Simulation summary

r2SCAN gives ScHfZn2 in P4/mmm a lattice constant a of 3.273 Å, a lattice constant c of 6.721 Å, a density of 8.168 g/cm³, a mean distance to the nearest neighbour of 2.860 Å and a shortest distance between two atoms of 2.860 Å.

r2SCAN gives Ti4TaAl5 in P2/m a lattice constant a of 6.944 Å, a lattice constant b of 2.817 Å, a lattice constant c of 8.628 Å, a density of 5.218 g/cm³, a mean distance to the nearest neighbour of 2.808 Å and a β of the conventional cell of 107.0 °.

PBEsol predicts that a substitutional carbon impurity at the germanium site (site 3 of 7) in Ge7S3SeTe3 in P1 (1 out of 14) has a lattice constant a of 3.912 Å, a lattice constant b of 4.157 Å and a change in volume per atom of -2.540 %.

r2SCAN predicts that Ga substituting for Zn (8-fold site) in YNiZn4 in P-6m2 (12.5% Ga) has a lattice constant a of 5.148 Å, a lattice constant c of 4.143 Å, a mean distance from the doped site to its 8 nearest neighbours of 2.567 Å and a change in volume per atom of 0.369 %.

r2SCAN predicts that a substitutional lead impurity at the gallium site (site 2 of 2) in InGaAs2 in I-42m (Pb doping level: 25%) has a lattice constant a of 6.017 Å, a lattice constant c of 23.82 Å, a mean distance from the doped site to its 4 nearest neighbours of 2.787 Å and a change in volume per atom of 5.670 %.

HSE06 predicts that VAl4O7 in Cmcm has a lattice constant a of 12.79 Å, a lattice constant b of 7.194 Å and a lattice constant c of 5.981 Å.

r2SCAN predicts that a substitutional lead impurity at the nickel site in B2 NiMn (1 out of 16) has a lattice constant a of 2.958 Å, a mean distance from the doped site to its 8 nearest neighbours of 2.692 Å and a change in volume per atom of 4.012 %.

r2SCAN predicts that a substitutional yttrium impurity at the platinum site in L10 CoPt (1 out of 16) has a lattice constant a of 2.716 Å, a lattice constant c of 3.716 Å, a mean distance from the doped site to its 12 nearest neighbours of 2.807 Å and a change in volume per atom of 2.733 %.

r2SCAN gives HfWSi2C4 in P3m1 a lattice constant a of 3.207 Å and a lattice constant c of 11.02 Å.

r2SCAN gives a substitutional aluminum impurity at the tin site (site 3 of 3) in SrSn5Te6 in C2/m (1 out of 15) (remark: doubtful: the cells may differ in a second way, such as a distortion that only some of them made, so their differences needn't come from the stated change) a lattice constant a of 7.882 Å, a lattice constant b of 13.70 Å, a lattice constant c of 7.906 Å and a change in volume per atom of -0.396 %.

r2SCAN predicts that a substitutional gold impurity at the zinc site in cubic antiperovskite Fe3ZnC (1 out of 8) has a lattice constant a of 3.827 Å, a mean distance from the doped site to its 12 nearest neighbours of 2.748 Å and a change in volume per atom of 0.731 %.

r2SCAN predicts that a substitutional boron impurity at the carbon site in Mo2AlC in R3m (B doping level: 25%) has a lattice constant a of 3.023 Å, a lattice constant c of 20.17 Å, a mean distance from the doped site to its 6 nearest neighbours of 2.144 Å and a change in volume per atom of 0.786 %.